First-principles data

Re_W–V_Se complex in free-standing monolayer 2H-WSe2 by rev-vdW-DF2 (remark: a lower bound, as the guest's own compounds aren't counted; not checked against measurements) => neutral defect formation energy under W-rich conditions, with μ_Re referenced to hcp Re 2.82 eV, neutral defect formation energy under Se-rich conditions, with μ_Re referenced to hcp Re 2.08 eV
scission of surface-bound SiF(CH3)3 into surface-bound SiF(CH3)2 and CH3 on Mo(110) by harmonic transition-state theory on r2SCAN+rVV10//rev-vdW-DF2 (remark: the same calculation in rev-vdW-DF2 missed its lab check on barriers; a lower path, on which other bonds change too, may exist) => 200 °C forward rate constant, log10(k/s⁻¹) -3.2, 300 °C forward rate constant, log10(k/s⁻¹) -0.5, 400 °C forward rate constant, log10(k/s⁻¹) 1.3, log₁₀(k_−1/s⁻¹), reverse step, per site with θ = 1 for each reacting adsorbate, T = 300 °C -9.6, log10 of the reaction probability per gas-surface collision at 300 °C -10.7
bilayer WSe2 on monolayer MoSe2 with the stacking sequence AbA/CaC/AbA, site order bottom to top, uppercase = anion, coherently strained layers by HSE06-D3(BJ) on r2SCAN+rVV10 geometries (remark: not checked against measurements) => electrostatic potential difference (vacuum above minus vacuum below) 29.6 mV, out-of-plane dipole moment per unit area P_2D (positive upward) 0.262 pC/m
hydroxylated monoclinic HfO2(-111) surface (2.3 terminal OH/nm², 2.3 bridging OH/nm²), Cl atom (bonded to Hf of the surface) of reacted HCl (split into Cl (on Hf) and H (on O)), at a coverage of 0.76/nm² by r2SCAN+rVV10 (remark: other products may be lower) => interatomic distance of the Cl-Hf bond (adsorbate to substrate) 2.48 Å, vertical offset Δz from the highest non-H atom of the pre-adsorption surface 0.9 Å
Pd3Ga7 (Im-3m) by r2SCAN => unit-cell parameter a 8.777 Å [observed: a = 8.76 Å (Ir3Sn7 type)]
hydrogen-terminated GaN(000-1) surface, reaction H* + H* → H2(g) (recombinative desorption) at two neighbouring top atoms (N-H and N-H), 0.75 ML H coverage, 1.05 nm² surface cell by r2SCAN+rVV10 => change in zero-point energy on reaction to the separated products -0.38 eV
polar orthorhombic HfO2 (space group 29) with cation-site Ba at 3.12% and compensating O vacancies on 1.56% of the O sublattice, (001)-oriented film at +2% biaxial strain, single Hf31BaO63 special quasirandom structure by r2SCAN+rVV10 => density 10.077 g cm⁻³, effective polar phonon frequency 279 cm^-1
one Bi atom on free-standing monolayer 1H-MoS2 with two neighbouring S vacancies in the upper face by HSE06+rVV10 on r2SCAN+rVV10 geometries (remark: the same calculation in r2SCAN+rVV10 missed its lab check) => E_b at the lowest-energy site, relative to the free atom (positive = bound) 3.51 eV, penetration transition-state energy vs. free atom 3.22 eV, lowest-energy-site energy with respect to an adatom on the pristine monolayer -3.14 eV, energy change from an adatom on the pristine sheet to the transition state for crossing the sheet 3.59 eV
interstitial H near the interface of Al2O3 on GaN(0001), 3.5 Å into the GaN from interface 2, the N face, (000-1), of GaN against Al2O3, bonded to 1 N at charge +1, bonded to 3 Ga at charge -1 by HSE06 (remark: one site in one model; a metastable level; the H stays a proton, with its electrons on the stack's own atoms; its depth differs with its charge; this method missed its lab check; includes rebonding) => ε_vert(-1→0) − E_VBM(GaN) 0.86 eV, Franck-Condon relaxation energy in charge state 0 after the vertical transition from -1 0.98 eV, offset ΔQ of the potential energy minima in the configuration coordinate diagram, 0/-1 7.0 amu^½ Å
Si substituting for Cu at the (211) twin boundary in θ-CuAl2, solute coverage of 2.71 nm⁻² by r2SCAN (remark: may include another fault beside the boundary) => minimum Si-Cu internuclear distance 2.33 Å, minimum Si-Al internuclear distance 2.63 Å, QTAIM (Bader) atomic charge of the Si solute -1.53 e, normal expansion relative to the clean grain boundary 0.01 Å
gaseous B(NMe2), name: (dimethylamido)boron by ωB97X-D3(BJ) => ZPE correction 2.297 eV
single Rh adatom on the bare Ti termination of TiN(111) by transition-state theory on rev-vdW-DF2 (remark: the same calculation in r2SCAN+rVV10 missed its lab check on barriers; the program warned about an electronic state) => single-path hopping rate in the most favorable direction at 25 °C 5.1e+08 s⁻¹, single-path hopping rate in the most favorable direction at 100 °C 2.6e+09 s⁻¹, single-path hopping rate in the most favorable direction at 250 °C 1.7e+10 s⁻¹, single-path hopping rate in the most favorable direction at 400 °C 4.7e+10 s⁻¹